Relaxed structures from a DFT study of these cases:
- P on Si's site with added H near the interface of Si2N2O on Si(001)
- P on Si's site near the interface of Si2N2O on Si(001)

They can include metastable forms and reference structures, such as a clean host or a free molecule. Learned potentials proposed many of the starting structures, and made any amorphous part.

A periodic cell (H9N50O25PSi160), relaxed in r2SCAN:
245
Lattice="11.5491 0 0 0 11.5491 0 -0.0578 0.2343 28.0609" pbc="T T T"
O 7.355 7.471 0.105
N 11.327 0.231 0.171
N 3.503 3.333 0.359
Si 9.493 3.912 0.721
Si 6.538 11.484 0.676
Si 1.383 0.333 0.894
Si 5.102 3.7 0.923
Si 5.892 7.628 0.869
Si 1.367 7.768 0.91
Si 9.702 0.099 0.987
Si 10.48 7.807 0.992
Si 2.077 4.023 1.141
Si 1.903 9.809 2.037
Si 5.819 1.811 2.106
Si 9.626 5.87 2.08
Si 5.966 9.643 2.1
Si 5.589 5.709 2.19
Si 9.529 2.064 2.251
Si 9.761 9.675 2.252
Si 1.675 2.086 2.411
Si 1.927 5.981 2.365
Si 7.65 5.816 3.449
Si 3.902 9.759 3.377
Si 3.811 1.919 3.484
Si 7.629 1.991 3.592
Si 11.479 5.776 3.597
Si 7.792 9.619 3.571
Si 0.1 9.75 3.613
Si 11.364 2.044 3.741
Si 3.83 5.93 3.692
Si 3.835 0.047 4.883
Si 3.839 3.882 4.869
Si 7.678 3.939 4.898
Si 7.692 7.706 4.916
Si -0.004 7.768 4.912
Si 3.872 7.899 4.914
Si 7.705 11.583 4.911
Si 11.519 0.077 5.01
Si 11.483 3.949 5.048
Si 5.749 3.94 6.249
Si 1.933 0.075 6.295
Si 5.764 0.064 6.255
Si 1.935 3.897 6.271
Si 9.551 3.938 6.337
Si 1.931 7.789 6.273
Si 5.775 7.806 6.297
Si 9.621 7.753 6.295
Si 9.588 11.598 6.333
Si 5.771 2.012 7.608
Si 1.95 5.83 7.612
Si 5.745 5.847 7.633
Si 1.933 1.999 7.652
Si 9.591 1.997 7.666
Si 9.603 5.844 7.687
Si 1.909 9.703 7.657
Si 5.771 9.726 7.661
Si 9.591 9.679 7.683
Si -0.007 2.003 8.998
Si 3.857 2.026 8.994
Si 7.668 2.01 9.012
Si 0.025 5.801 8.988
Si 3.834 5.82 9.013
Si 7.664 5.841 9.015
Si -0.006 9.7 9.027
Si 3.84 9.722 9.021
Si 7.67 9.724 9.045
Si 0.011 7.726 10.323
Si 3.836 7.759 10.329
Si 7.653 7.768 10.349
Si -0.002 0.105 10.377
Si 3.87 0.131 10.37
Si 7.665 0.116 10.397
Si 0.01 3.896 10.408
Si 3.853 3.909 10.417
Si 7.671 3.916 10.397
Si 9.617 7.731 11.634
Si 9.614 0.111 11.72
Si 1.948 0.167 11.73
Si 5.732 7.729 11.704
Si 1.926 7.765 11.69
Si 5.753 0.172 11.784
Si 5.764 3.849 11.794
Si 1.93 3.906 11.816
Si 9.614 3.897 11.755
Si 9.624 9.66 12.941
Si 1.904 9.745 12.958
Si 5.712 9.695 12.963
Si 5.761 5.804 13.09
Si 1.918 5.88 13.113
Si 9.574 5.861 13.055
Si 9.619 1.986 13.167
Si 1.82 2.006 13.269
Si 5.606 2.021 13.294
Si 7.668 9.546 14.204
Si 3.789 9.703 14.316
Si -0.007 9.827 14.279
Si 11.489 5.99 14.39
Si 7.674 1.946 14.475
Si 3.862 5.806 14.481
Si 7.674 5.776 14.468
Si 11.452 2.041 14.692
P 3.357 1.987 15.057
Si 7.664 11.389 15.571
Si 3.773 7.808 15.725
Si 7.6 7.751 15.727
Si -0.028 7.997 15.664
Si -0.008 4.188 15.849
H 2.165 1.945 15.937
Si 7.827 3.874 15.884
Si 11.418 11.495 15.938
Si 3.785 11.386 15.956
Si 3.809 4.065 16.119
Si 9.552 8.221 16.911
Si 5.875 10.698 16.893
Si 1.838 7.869 17.086
Si 5.652 8.176 17.06
Si 5.919 3.657 17.22
Si 9.352 11.121 17.164
Si 9.73 4.419 17.323
Si 1.783 4.658 17.342
Si 1.795 11.098 17.274
O 9.28 1.008 18.003
N 1.67 6.313 18.038
N 1.881 9.44 17.99
N 9.091 9.591 18.052
N 6.084 2.19 18.263
H 10.075 3.349 18.284
O 5.315 7.265 18.427
O 1.485 3.509 18.497
Si 9.762 6.582 18.468
N 1.914 0.658 18.614
N 6.301 4.69 18.618
Si 6.154 0.493 18.731
N 8.251 7.154 19.094
Si 1.717 2.207 19.424
Si 5.497 5.976 19.421
Si 8.847 1.46 19.487
Si 6.637 3.264 19.507
Si 8.292 8.849 19.48
N 4.851 11.213 19.603
Si 3.308 0.343 19.713
Si 1.103 6.56 19.694
N 11.009 7.048 19.654
Si 1.644 9.453 19.696
N 7.496 0.478 19.878
H 7.909 6.675 19.922
O 6.806 9.386 19.928
N 3.366 2.052 19.959
N 8.237 3.018 19.97
N 4.1 5.137 19.994
O 0.067 9.66 20.039
N 2.098 7.911 20.349
O 10.121 1.17 20.446
N 2.515 10.627 20.61
Si 4.11 3.412 20.661
Si 10.835 8.405 20.729
Si 5.505 10.009 20.749
O 5.703 3.121 20.844
N 1.331 5.313 20.788
O 6.263 6.471 20.83
N 0.803 2.488 20.943
N 9.216 8.789 20.948
Si 2.992 5.472 21.244
N 4.722 8.587 21.433
Si 7.489 0.336 21.595
Si 10.84 2.067 21.596
Si 8.427 3.267 21.687
O 10.039 3.497 21.79
Si 1.334 3.901 21.79
Si 3.071 8.128 21.814
N 3.052 3.876 21.876
N 6.021 11.134 21.988
H 7.685 4.44 22.128
Si 5.903 7.449 22.109
O -0.03 8.199 22.192
Si 2.415 10.777 22.284
N 8.709 10.978 22.343
N 8.033 1.771 22.492
N 3.049 6.579 22.521
Si 8.676 9.294 22.489
N 7.159 8.478 22.75
O 3.606 11.733 22.718
O 1.066 11.421 22.846
N 2.59 9.259 22.994
Si 5.126 0.324 23.219
N 10.746 1.423 23.218
Si 9.131 0.717 23.415
N 5.164 2.035 23.382
H 6.044 2.532 23.423
N 0.8 4.258 23.44
N 5.377 6.384 23.467
H 6.771 8.817 23.632
Si 11.093 8.076 23.754
Si 0.807 1.084 23.894
O 7.942 6.062 23.864
N 10.528 6.499 23.939
N 9.726 9.125 23.922
N 2.195 2.122 23.962
Si 3.77 5.972 23.995
Si 3.87 2.605 24.303
N 3.49 4.313 24.443
Si 11.312 5.101 24.426
Si 6.522 5.966 24.614
Si 1.884 3.675 24.673
Si 2.193 9.363 24.65
Si 9.204 5.942 24.824
N 5.397 11.353 24.815
N 0.875 8.221 24.852
N 8.513 11.567 24.91
N 9.867 4.352 25.016
H 1.785 10.701 24.953
H 5.215 10.406 25.121
O 6.546 4.464 25.225
Si 9.199 10.036 25.287
N 3.206 6.787 25.411
O 0.561 0.714 25.456
O 3.455 9.298 25.743
O 6.43 7.109 25.778
N 0.667 5.534 25.875
Si 1.509 6.985 25.878
N 4.123 2.074 25.971
Si 5.411 0.969 26.073
N 6.856 1.952 26.147
O 8.07 9.191 26.115
O 8.913 6.684 26.242
N 9.788 1.739 26.326
N 1.628 3.24 26.34
O 10.408 10.491 26.287
Si 8.252 0.981 26.373
Si 9.756 3.434 26.447
Si 10.973 0.479 26.548
Si 6.87 3.621 26.6
Si 7.696 7.703 26.607
Si 3.55 7.944 26.654
Si 2.939 2.434 27.147
Si 0.793 4.421 27.261
N 8.364 3.883 27.367
N 1.989 7.671 27.394
O 5.444 11.65 27.461
O 5.777 4.24 27.578
H 10.022 8.183 27.64
N 10.783 3.984 27.696
O 4.716 8.023 27.735
O 2.407 1.012 27.788
N 8.139 0.287 28.008

A periodic cell (H9N50O25PSi160), relaxed in r2SCAN:
245
Lattice="11.5491 0 0 0 11.5491 0 -0.0578 0.2343 28.0609" pbc="T T T"
O 7.358 7.475 0.104
N 11.325 0.233 0.17
N 3.501 3.333 0.361
Si 9.493 3.913 0.719
Si 6.539 11.484 0.675
Si 1.381 0.333 0.894
Si 5.101 3.699 0.922
Si 5.895 7.628 0.868
Si 1.365 7.767 0.91
Si 9.7 0.099 0.986
Si 10.478 7.807 0.993
Si 2.074 4.022 1.141
Si 1.898 9.808 2.039
Si 5.816 1.81 2.105
Si 9.623 5.87 2.081
Si 5.965 9.643 2.099
Si 9.527 2.063 2.249
Si 5.588 5.708 2.188
Si 9.758 9.674 2.252
Si 1.671 2.085 2.412
Si 1.921 5.979 2.366
Si 7.647 5.812 3.448
Si 3.898 9.757 3.375
Si 3.808 1.916 3.482
Si 7.626 1.989 3.591
Si 11.474 5.774 3.6
Si 7.789 9.616 3.571
Si 0.094 9.746 3.618
Si 11.36 2.041 3.742
Si 3.826 5.927 3.689
Si 3.83 0.045 4.882
Si 3.834 3.879 4.867
Si 7.674 3.935 4.898
Si 7.686 7.702 4.914
Si 11.534 7.763 4.919
Si 3.865 7.895 4.911
Si 7.701 11.58 4.91
Si 11.513 0.074 5.012
Si 11.477 3.945 5.049
Si 5.744 3.936 6.247
Si 1.928 0.07 6.294
Si 5.758 0.06 6.253
Si 1.93 3.893 6.27
Si 9.544 3.932 6.339
Si 9.607 7.745 6.304
Si 1.926 7.783 6.273
Si 5.767 7.8 6.291
Si 9.58 11.594 6.336
Si 5.766 2.008 7.607
Si 1.94 5.824 7.613
Si 5.738 5.843 7.63
Si 1.923 1.995 7.652
Si 9.584 1.992 7.671
Si 9.59 5.833 7.696
Si 1.899 9.697 7.656
Si 5.763 9.719 7.654
Si 9.58 9.675 7.687
Si -0.015 1.998 9.002
Si 3.851 2.021 8.989
Si 7.658 2.004 9.017
Si 0.016 5.792 8.989
Si 3.829 5.819 9.009
Si 7.647 5.825 9.025
Si -0.015 9.694 9.026
Si 3.834 9.71 9.015
Si 7.653 9.717 9.045
Si 0.003 7.719 10.32
Si 3.827 7.753 10.331
Si 7.648 7.76 10.347
Si 3.843 0.123 10.359
Si 7.673 0.11 10.4
Si 11.522 0.097 10.376
Si -0.011 3.891 10.411
Si 3.828 3.905 10.409
Si 7.68 3.898 10.418
Si 9.611 7.725 11.633
Si 9.604 0.141 11.741
Si 1.926 0.158 11.72
Si 5.728 7.719 11.699
Si 1.916 7.758 11.691
Si 5.735 0.113 11.762
Si 1.912 3.901 11.81
Si 5.74 3.881 11.79
Si 9.614 3.851 11.787
Si 9.623 9.665 12.925
Si 9.578 5.848 13.045
Si 1.897 9.739 12.956
Si 5.71 9.667 12.981
Si 5.762 5.814 13.112
Si 1.917 5.872 13.114
Si 5.789 1.997 13.249
Si 9.818 1.971 13.228
Si 1.941 1.996 13.259
Si 7.68 9.544 14.204
Si 3.779 9.695 14.319
Si -0.016 9.825 14.276
Si 11.485 6.009 14.387
Si 7.823 1.939 14.502
Si 3.857 5.793 14.49
Si 7.689 5.775 14.472
P 3.868 1.975 14.666
Si 0.354 2.043 15.036
Si 7.674 11.38 15.581
Si 3.78 7.8 15.724
Si 7.607 7.752 15.73
Si -0.017 8.005 15.673
Si 7.839 3.879 15.898
Si -0.018 4.25 15.876
Si 3.796 11.451 15.89
H 1.619 2.045 16.002
Si 11.413 11.44 15.972
Si 3.81 3.974 16.058
Si 9.559 8.214 16.918
Si 5.86 10.713 16.877
Si 1.863 7.878 17.09
Si 5.655 8.184 17.056
Si 5.913 3.648 17.21
Si 9.354 11.108 17.176
Si 9.728 4.426 17.346
Si 1.77 4.663 17.334
Si 1.801 11.116 17.268
O 9.282 1.003 18.003
N 1.712 6.322 18.045
N 1.948 9.456 17.988
N 9.091 9.581 18.061
N 6.087 2.189 18.259
H 10.091 3.346 18.289
O 5.32 7.273 18.426
O 1.5 3.527 18.506
Si 9.766 6.58 18.481
N 1.924 0.661 18.617
N 6.289 4.69 18.606
Si 6.157 0.493 18.726
N 8.257 7.15 19.109
Si 1.727 2.214 19.419
Si 5.498 5.98 19.416
Si 8.849 1.463 19.484
Si 6.637 3.267 19.5
Si 8.296 8.846 19.486
N 11.025 7.053 19.65
N 4.857 11.214 19.601
Si 3.316 0.349 19.715
Si 1.121 6.566 19.693
Si 1.671 9.461 19.69
N 7.498 0.48 19.876
H 7.915 6.67 19.937
O 6.812 9.387 19.933
N 3.374 2.058 19.961
N 8.237 3.022 19.963
N 4.104 5.143 19.997
O 0.088 9.661 20.015
O 10.123 1.175 20.444
N 2.11 7.918 20.353
N 2.528 10.633 20.616
Si 4.115 3.419 20.662
Si 10.853 8.415 20.721
O 5.709 3.127 20.841
N 1.337 5.321 20.792
O 6.265 6.472 20.827
Si 5.508 10.012 20.75
N 0.808 2.493 20.939
N 9.233 8.798 20.946
Si 2.998 5.478 21.249
N 4.728 8.59 21.437
Si 7.491 0.339 21.592
Si 10.845 2.074 21.591
Si 8.429 3.271 21.681
O 10.041 3.502 21.784
Si 1.34 3.905 21.788
Si 3.078 8.133 21.82
N 3.057 3.881 21.878
N 6.023 11.138 21.989
H 7.688 4.444 22.123
Si 5.909 7.45 22.107
O -0.019 8.214 22.189
Si 2.421 10.783 22.289
N 8.711 10.983 22.341
N 8.035 1.776 22.487
N 3.053 6.584 22.526
Si 8.685 9.298 22.486
O 3.609 0.191 22.728
N 7.169 8.478 22.744
O 1.07 11.424 22.847
N 2.598 9.265 22.999
Si 5.132 0.328 23.221
N 10.75 1.429 23.214
Si 9.134 0.722 23.41
N 5.169 2.04 23.385
H 6.048 2.538 23.426
N 0.804 4.262 23.437
N 5.382 6.387 23.466
H 6.785 8.813 23.629
Si 11.1 8.083 23.749
Si 0.809 1.089 23.892
O 7.946 6.064 23.863
N 10.533 6.504 23.933
N 9.732 9.13 23.92
N 2.197 2.127 23.961
Si 3.775 5.976 23.998
Si 3.872 2.608 24.303
N 3.493 4.317 24.446
Si 11.316 5.106 24.422
Si 6.527 5.968 24.613
Si 1.887 3.68 24.673
Si 2.197 9.368 24.654
Si 9.21 5.949 24.82
N 5.404 11.356 24.817
N 0.879 8.225 24.852
N 8.517 11.572 24.906
N 9.87 4.358 25.014
H 1.786 10.706 24.958
H 5.223 10.408 25.12
O 6.548 4.466 25.224
Si 9.202 10.04 25.284
N 3.21 6.79 25.413
O 0.56 0.72 25.454
O 3.456 9.303 25.75
O 6.434 7.111 25.778
N 0.67 5.536 25.872
Si 1.512 6.988 25.878
N 4.123 2.074 25.971
Si 5.412 0.971 26.074
N 6.856 1.954 26.148
O 8.072 9.195 26.111
O 8.919 6.691 26.238
N 9.788 1.744 26.326
N 1.628 3.242 26.339
O 10.409 10.495 26.287
Si 8.253 0.984 26.371
Si 9.757 3.44 26.445
Si 10.973 0.483 26.546
Si 6.87 3.623 26.6
Si 7.7 7.707 26.605
Si 3.551 7.947 26.657
Si 2.938 2.434 27.147
Si 0.794 4.424 27.259
N 8.365 3.888 27.364
N 1.989 7.672 27.396
O 5.444 11.652 27.461
O 5.776 4.239 27.577
H 10.019 8.186 27.642
N 10.783 3.989 27.694
O 4.717 8.023 27.737
O 2.405 1.012 27.789
N 8.139 0.287 28.005

A periodic cell (H9N50O25PSi160, charge +1, net moment 1 μB), relaxed in r2SCAN:
245
Lattice="11.5491 0 0 0 11.5491 0 -0.0578 0.2343 28.0609" pbc="T T T"
O 7.359 7.468 0.111
N 11.323 0.235 0.175
N 3.498 3.327 0.367
Si 9.489 3.911 0.716
Si 6.536 11.479 0.67
Si 1.38 0.33 0.892
Si 5.099 3.695 0.92
Si 5.894 7.622 0.869
Si 1.365 7.764 0.914
Si 9.698 0.094 0.987
Si 10.48 7.798 0.99
Si 2.072 4.019 1.145
Si 1.899 9.802 2.039
Si 5.815 1.801 2.098
Si 9.624 5.862 2.076
Si 5.965 9.635 2.096
Si 9.526 2.057 2.247
Si 5.587 5.699 2.184
Si 9.758 9.664 2.246
Si 1.674 2.078 2.412
Si 1.927 5.974 2.366
Si 7.646 5.794 3.438
Si 3.902 9.74 3.373
Si 3.811 1.899 3.477
Si 7.625 1.971 3.584
Si 11.477 5.753 3.588
Si 7.79 9.598 3.565
Si 0.093 9.729 3.611
Si 11.36 2.022 3.736
Si 3.831 5.91 3.688
Si 3.839 3.86 4.861
Si 7.675 3.917 4.887
Si -0.01 7.739 4.904
Si 7.688 7.678 4.902
Si 3.873 7.876 4.908
Si 3.834 11.575 4.877
Si 7.704 11.561 4.901
Si 11.514 0.054 5.005
Si 11.482 3.927 5.039
Si 5.749 3.912 6.239
Si 5.764 11.583 6.245
Si 1.933 3.868 6.259
Si 9.547 3.906 6.323
Si 9.612 7.704 6.282
Si 1.928 7.754 6.258
Si 5.778 7.772 6.288
Si 1.931 11.593 6.284
Si 9.582 11.566 6.326
Si 1.927 1.969 7.637
Si 5.772 1.983 7.594
Si 1.945 5.797 7.601
Si 5.746 5.812 7.629
Si 1.903 9.665 7.637
Si 5.774 9.692 7.647
Si 9.588 1.968 7.652
Si 9.596 5.798 7.686
Si 9.586 9.63 7.655
Si -0.013 1.968 8.983
Si 3.856 1.99 8.971
Si 7.666 1.974 9
Si 0.023 5.756 8.978
Si 3.831 5.788 8.999
Si 7.658 5.789 9.023
Si -0.018 9.639 8.994
Si 3.838 9.665 8.993
Si 7.677 9.662 9.026
Si 0.007 7.68 10.309
Si 3.833 7.718 10.326
Si 3.849 11.63 10.322
Si 11.52 11.595 10.324
Si 0.01 3.853 10.403
Si 3.829 3.87 10.393
Si 7.675 3.858 10.417
Si 7.657 7.719 10.351
Si 7.707 11.614 10.357
Si 9.624 7.696 11.632
Si 1.919 7.704 11.678
Si 5.733 7.656 11.698
Si 1.912 11.622 11.653
Si 5.768 11.561 11.682
Si 9.63 11.626 11.722
Si 5.728 3.843 11.784
Si 1.929 3.86 11.813
Si 9.627 3.869 11.768
Si 9.635 9.627 12.938
Si 1.898 9.688 12.936
Si 5.723 9.61 12.97
Si 5.803 1.887 13.138
Si 1.917 5.833 13.123
Si 5.749 5.764 13.137
Si 9.583 5.837 13.065
Si 1.894 1.893 13.188
Si 9.689 1.961 13.178
Si 7.686 9.51 14.206
P 3.867 1.517 14.33
Si 3.782 9.599 14.289
Si 0.002 9.814 14.275
Si 11.496 5.983 14.403
Si 7.752 1.91 14.546
Si 3.839 5.797 14.517
Si 7.686 5.758 14.478
Si 0.018 2.032 14.719
Si 7.683 11.341 15.589
Si 7.608 7.731 15.747
Si 3.768 7.783 15.744
Si -0.023 8.001 15.675
H 3.34 2.933 15.822
Si 7.823 3.879 15.916
Si 0.037 4.203 15.88
Si 3.814 11.331 15.854
Si 11.435 11.485 15.939
Si 3.791 4.284 16.33
Si 9.561 8.216 16.93
Si 5.875 10.701 16.898
Si 1.836 7.913 17.109
Si 5.654 8.175 17.069
Si 9.371 11.117 17.184
Si 5.916 3.714 17.276
Si 9.749 4.414 17.341
Si 1.807 11.144 17.262
Si 1.77 4.762 17.427
O 9.29 1.009 18.007
N 1.912 9.496 17.988
N 1.625 6.399 18.091
N 9.098 9.591 18.06
N 6.084 2.224 18.282
H 10.09 3.339 18.294
O 5.319 7.276 18.438
O 1.482 3.562 18.527
Si 9.766 6.591 18.503
N 1.944 0.709 18.584
Si 6.153 0.524 18.738
N 6.348 4.724 18.664
N 8.248 7.167 19.104
Si 1.73 2.248 19.432
Si 8.861 1.468 19.496
Si 6.658 3.283 19.537
Si 5.514 6 19.451
Si 8.286 8.862 19.493
N 4.851 11.234 19.599
Si 3.315 0.377 19.716
Si 1.084 6.613 19.75
N 10.984 7.065 19.705
Si 1.641 9.497 19.701
N 7.501 0.493 19.878
H 7.905 6.691 19.935
O 6.798 9.405 19.918
N 3.378 2.084 19.963
N 8.258 3.026 19.979
N 4.114 5.159 20.008
O 0.054 9.681 20.012
O 10.138 1.178 20.449
N 2.087 7.961 20.37
N 2.496 10.679 20.609
Si 4.124 3.435 20.68
Si 10.822 8.446 20.746
N 1.337 5.342 20.804
Si 5.506 10.032 20.754
N 0.814 2.507 20.948
O 5.716 3.141 20.865
O 6.274 6.506 20.852
N 9.202 8.819 20.96
Si 3 5.496 21.255
N 4.719 8.614 21.437
Si 7.494 0.358 21.601
Si 10.853 2.079 21.603
Si 8.446 3.286 21.697
O 10.057 3.512 21.791
Si 1.339 3.923 21.803
Si 3.071 8.159 21.831
N 3.057 3.901 21.885
N 6.023 11.16 21.985
H 7.705 4.465 22.123
Si 5.899 7.479 22.13
O -0.031 8.258 22.203
Si 2.415 10.81 22.29
N 8.712 11.001 22.349
N 8.04 1.793 22.497
N 3.051 6.607 22.528
Si 8.668 9.32 22.507
O 3.61 0.222 22.698
N 7.148 8.513 22.767
O 1.066 11.441 22.859
N 2.599 9.295 23.005
Si 5.126 0.349 23.218
N 10.749 1.442 23.226
Si 9.134 0.737 23.425
N 5.169 2.059 23.389
H 6.049 2.553 23.446
N 0.804 4.277 23.446
N 5.375 6.405 23.475
H 6.758 8.861 23.645
Si 11.092 8.102 23.763
Si 0.809 1.105 23.906
O 7.94 6.081 23.86
N 10.532 6.519 23.934
N 9.717 9.14 23.933
N 2.197 2.143 23.966
Si 3.77 5.991 24.004
Si 3.872 2.623 24.311
Si 11.313 5.12 24.429
N 3.492 4.332 24.451
Si 6.524 5.98 24.617
Si 1.887 3.695 24.682
Si 2.193 9.388 24.663
Si 9.205 5.962 24.817
N 5.389 11.365 24.81
N 0.876 8.241 24.857
N 8.509 11.581 24.914
N 9.866 4.37 25.012
H 1.785 10.725 24.971
H 5.205 10.417 25.111
O 6.549 4.476 25.223
Si 9.193 10.05 25.299
N 3.203 6.805 25.415
O 0.562 0.735 25.466
O 6.431 7.12 25.784
O 3.454 9.315 25.756
N 0.668 5.547 25.878
Si 1.507 7.001 25.882
N 4.121 2.082 25.975
Si 5.407 0.975 26.074
O 8.066 9.207 26.13
N 6.851 1.96 26.15
O 8.916 6.701 26.236
N 9.784 1.752 26.328
N 1.628 3.251 26.344
O 10.407 10.505 26.291
Si 8.248 0.993 26.377
Si 9.753 3.449 26.441
Si 10.97 0.493 26.552
Si 6.866 3.63 26.598
Si 7.697 7.713 26.611
Si 3.549 7.957 26.66
Si 2.934 2.435 27.149
Si 0.791 4.431 27.264
N 8.361 3.894 27.364
N 1.987 7.681 27.4
O 5.443 11.648 27.456
O 5.77 4.242 27.575
H 10.028 8.173 27.637
N 10.78 3.994 27.693
O 4.716 8.024 27.74
O 2.401 1.011 27.786
N 8.137 0.289 28.008

A periodic cell (H9N50O25PSi160, charge +1, net moment 1 μB), relaxed in r2SCAN:
245
Lattice="11.5491 0 0 0 11.5491 0 -0.0578 0.2343 28.0609" pbc="T T T"
O 7.359 7.468 0.11
N 11.326 0.233 0.175
N 3.501 3.337 0.361
Si 9.49 3.916 0.717
Si 6.539 11.485 0.676
Si 1.382 0.336 0.896
Si 5.101 3.704 0.921
Si 5.895 7.63 0.87
Si 1.364 7.771 0.908
Si 9.7 0.104 0.987
Si 10.478 7.815 0.987
Si 2.076 4.029 1.139
Si 1.901 9.814 2.033
Si 5.817 1.817 2.102
Si 9.622 5.88 2.072
Si 5.964 9.648 2.096
Si 9.526 2.071 2.248
Si 5.586 5.714 2.188
Si 9.759 9.682 2.248
Si 1.672 2.095 2.409
Si 1.921 5.988 2.365
Si 7.647 5.83 3.442
Si 3.901 9.771 3.369
Si 3.809 1.931 3.477
Si 7.625 2.005 3.586
Si 11.47 5.791 3.593
Si 7.788 9.634 3.563
Si 0.097 9.763 3.607
Si 11.36 2.058 3.736
Si 3.827 5.943 3.687
Si 7.701 0.049 4.901
Si 3.832 0.06 4.874
Si 3.835 3.896 4.86
Si 7.675 3.954 4.889
Si 7.685 7.724 4.904
Si 11.535 7.786 4.906
Si 3.868 7.915 4.906
Si 11.515 0.091 5.001
Si 11.477 3.963 5.041
Si 5.76 0.081 6.243
Si 5.746 3.96 6.237
Si 1.93 0.092 6.281
Si 9.582 0.069 6.322
Si 1.93 3.916 6.259
Si 9.544 3.958 6.328
Si 1.925 7.811 6.259
Si 5.772 7.828 6.287
Si 9.607 7.786 6.285
Si 1.925 2.018 7.635
Si 5.768 2.032 7.592
Si 1.94 5.853 7.593
Si 5.741 5.869 7.619
Si 1.9 9.723 7.644
Si 9.586 2.015 7.654
Si 9.591 5.876 7.662
Si 5.768 9.749 7.653
Si 9.582 9.711 7.683
Si -0.013 2.026 8.981
Si 7.661 2.033 8.998
Si 3.852 2.051 8.971
Si 0.008 5.844 8.954
Si 3.825 5.857 8.989
Si 7.662 5.877 8.998
Si -0.011 9.727 9.017
Si 3.833 9.738 9.003
Si 7.659 9.758 9.049
Si 3.843 0.155 10.341
Si 0.009 7.755 10.309
Si 3.83 7.785 10.321
Si 7.657 7.798 10.342
Si -0.008 0.133 10.368
Si 7.663 0.158 10.41
Si -0.02 3.94 10.356
Si 3.821 3.942 10.378
Si 7.689 3.944 10.37
Si 9.621 7.751 11.625
Si 9.62 0.123 11.727
Si 1.942 0.194 11.721
Si 9.619 3.914 11.747
Si 1.883 3.986 11.749
Si 5.756 3.97 11.722
Si 1.921 7.806 11.68
Si 5.734 7.77 11.686
Si 5.712 0.153 11.768
Si 9.632 9.67 12.944
Si 9.585 5.875 13.04
Si 5.711 9.702 12.99
Si 1.91 9.777 12.964
Si 1.921 5.921 13.101
Si 5.771 5.866 13.096
Si 9.66 1.999 13.17
Si 1.855 2.099 13.186
Si 5.766 2.11 13.165
Si 7.68 9.541 14.207
Si 3.786 9.673 14.329
Si 0.003 9.837 14.283
P 3.797 2.461 14.386
Si 11.494 6.009 14.378
Si 7.726 1.948 14.548
Si 7.695 5.78 14.454
Si 3.868 5.881 14.472
Si -0.018 2.06 14.711
H 3.868 1.06 15.502
Si 7.658 11.358 15.6
Si 7.622 7.736 15.728
Si -0.017 8.001 15.665
Si -0.016 4.21 15.844
Si 3.784 7.819 15.75
Si 7.831 3.901 15.905
Si 11.45 11.496 15.946
Si 3.832 4.117 16.049
Si 3.832 11.15 16.106
Si 9.568 8.221 16.918
Si 5.933 10.593 16.977
Si 1.838 7.847 17.099
Si 5.688 8.121 17.079
Si 5.919 3.634 17.224
Si 9.37 11.122 17.176
Si 9.735 4.422 17.334
Si 1.764 4.639 17.325
Si 1.79 11.05 17.314
O 9.282 1.008 18.007
N 1.678 6.285 18.037
N 1.841 9.399 18.017
N 9.105 9.591 18.057
N 6.089 2.159 18.252
H 10.086 3.338 18.276
O 5.324 7.221 18.434
O 1.507 3.476 18.466
Si 9.774 6.581 18.476
N 1.918 0.635 18.62
N 6.294 4.659 18.62
Si 6.163 0.466 18.754
N 8.257 7.152 19.086
Si 1.722 2.188 19.426
Si 5.502 5.943 19.441
Si 8.853 1.447 19.499
Si 6.639 3.231 19.508
Si 8.3 8.844 19.493
N 4.855 11.195 19.62
Si 3.311 0.322 19.728
Si 1.113 6.538 19.705
N 11.019 7.033 19.659
Si 1.635 9.427 19.724
N 7.503 0.466 19.891
H 7.904 6.671 19.909
O 6.814 9.373 19.941
N 3.369 2.033 19.96
N 8.242 3.006 19.968
N 4.106 5.11 20.007
O 0.062 9.646 20.067
O 10.13 1.151 20.446
N 2.102 7.887 20.361
N 2.515 10.606 20.617
Si 4.114 3.386 20.675
Si 10.837 8.384 20.748
O 5.707 3.086 20.841
N 1.34 5.286 20.787
O 6.277 6.449 20.837
Si 5.511 9.99 20.769
N 0.806 2.473 20.936
N 9.218 8.766 20.96
Si 2.998 5.449 21.258
N 4.728 8.564 21.438
Si 7.494 0.322 21.61
Si 10.845 2.051 21.598
Si 8.432 3.255 21.691
O 10.045 3.481 21.783
Si 1.338 3.879 21.799
Si 3.077 8.108 21.828
N 3.055 3.852 21.886
N 6.027 11.12 22.001
H 7.689 4.428 22.129
Si 5.911 7.429 22.119
O -0.023 8.178 22.204
Si 2.419 10.762 22.293
N 8.717 10.964 22.347
N 8.04 1.759 22.495
N 3.05 6.559 22.53
Si 8.679 9.281 22.502
O 3.61 11.725 22.708
N 7.161 8.466 22.757
O 1.07 11.407 22.85
N 2.598 9.245 23.002
Si 5.126 0.315 23.226
N 10.753 1.411 23.22
Si 9.139 0.705 23.421
N 5.165 2.028 23.385
H 6.047 2.518 23.448
N 0.799 4.242 23.441
N 5.379 6.37 23.472
H 6.772 8.802 23.639
Si 11.096 8.065 23.767
Si 0.812 1.07 23.9
O 7.944 6.053 23.869
N 10.529 6.489 23.944
N 9.73 9.115 23.93
N 2.197 2.111 23.966
Si 3.774 5.959 24.007
Si 3.871 2.596 24.309
N 3.488 4.302 24.45
Si 11.312 5.09 24.427
Si 6.525 5.954 24.62
Si 1.883 3.664 24.68
Si 2.196 9.353 24.659
Si 9.206 5.933 24.83
N 5.392 11.345 24.822
N 0.878 8.213 24.861
N 8.515 11.558 24.912
N 9.868 4.341 25.017
H 1.791 10.694 24.954
H 5.218 10.397 25.127
O 6.546 4.45 25.223
Si 9.2 10.027 25.295
N 3.21 6.779 25.417
O 0.563 0.701 25.46
O 3.457 9.292 25.75
O 6.431 7.096 25.785
N 0.672 5.522 25.872
Si 1.513 6.975 25.883
N 4.124 2.07 25.977
Si 5.409 0.962 26.078
N 6.854 1.944 26.149
O 8.067 9.182 26.116
O 8.916 6.676 26.247
N 9.788 1.732 26.326
N 1.625 3.228 26.345
O 10.406 10.484 26.297
Si 8.251 0.975 26.374
Si 9.756 3.426 26.449
Si 10.973 0.472 26.551
Si 6.869 3.613 26.601
Si 7.697 7.694 26.611
Si 3.553 7.938 26.66
Si 2.94 2.43 27.152
Si 0.792 4.415 27.261
N 8.363 3.877 27.366
N 1.991 7.663 27.399
O 5.442 11.645 27.466
O 5.779 4.241 27.577
H 10.018 8.193 27.636
N 10.782 3.982 27.698
O 4.718 8.023 27.739
O 2.412 1.01 27.797
N 8.139 0.286 28.011
